* MoPtNi2 [I4/mmm], neutral Pt vacancy, 32-atom cell: optB88-vdW near-Fermi-level density of states (DOS, window half-width ≈ 0.4 eV) 0.918 states/eV per atom
* Hf$_2$CuZn$_6$ [P$\bar{3}$m1]: r²SCAN near-Fermi-level density of states (DOS, window half-width ≈ 0.4 eV) 0.571 states/eV per atom
* Ti$_4$Cu$_4$Al$_{23}$Ga [Fmmm]: PBEsol near-Fermi-level density of states (DOS, window half-width ≈ 0.4 eV) 0.368 states/eV per atom
* Ti$_5$NbRu$_6$ [Immm], neutral Ti on the Ru site (next to 1 Nb and 7 Ti), 24-atom supercell: PBEsol near-Fermi-level density of states (DOS, window half-width ≈ 0.4 eV) 0.493 states/eV per atom
* BaZnSi [P6$_3$/mmc], Ga-on-Si substitution, doped with 12.5% gallium: r2SCAN+SOC near-Fermi-level density of states (DOS, window half-width ≈ 0.4 eV) 0.394 states/eV per atom
* RuPt [P4/nmm], neutral Ru monovacancy, 36-atom supercell: r2SCAN+SOC near-Fermi-level density of states (DOS, window half-width ≈ 0.4 eV) 0.975 states/eV per atom
* Y$_6$FeIn$_2$ [P$\bar{6}$2m]: LDA near-Fermi-level density of states (DOS, window half-width ≈ 0.4 eV) 1.376 states/eV per atom, largest atomic spin magnetic moment 0.336 μ_B, spin polarization around the Fermi energy -4.85 %
* BaCa2Au2 [Cmc21], Sr substituting for Ba, 1 in 6: GAM near-Fermi-level density of states (DOS, window half-width ≈ 0.4 eV) 0.693 states/eV per atom
* TiSi$_4$TaC$_6$ [P3m1], neutral Ti monovacancy, 48-atom supercell: LDA near-Fermi-level density of states (DOS, window half-width ≈ 0.4 eV) 0.229 states/eV per atom
* VSn$_4$Se$_{10}$ [C2/m]: WC near-Fermi-level density of states (DOS, window half-width ≈ 0.4 eV) 0.449 states/eV per atom, spin polarization around the Fermi energy 36.33 %, largest atomic spin magnetic moment 1.261 μ_B
* YPd$_6$Ga$_4$ [P$\bar{6}$m2]: HISS near-Fermi-level density of states (DOS, window half-width ≈ 0.4 eV) 0.321 states/eV per atom
* ZrTi2SnSe8 [C2/m], neutral Sn-on-Ti antisite, 36-atom cell: r2SCAN+rVV10 near-Fermi-level density of states (DOS, window half-width ≈ 0.4 eV) 0.213 states/eV per atom